Within DFT-r2SCAN, an In atom (neighbours O at 2.16, 2.17, 2.19, 2.20, 2.29 and 2.33 Å; nearest metal Zn at 3.04 Å; 5.35 Å from the defect) at an O vacancy (charge +1; the missing O was bonded to 2 In and 1 Zn; nearest metals In at 1.9 Å, In at 1.9 Å, Zn at 2.9 Å, Zn at 3.4 Å and Ga at 3.6 Å) in non-crystalline InGaZnO4 (remark: a learned potential made the glass; this form is never the stable one in HSE06) is found to have a s-channel spin population in the atom's projector augmented-wave sphere of 0.001 electrons, a p-electron spin moment of the atom within its PAW sphere of 0.000 electrons and a d contribution to the atomic spin moment inside the PAW sphere of 0.000 electrons.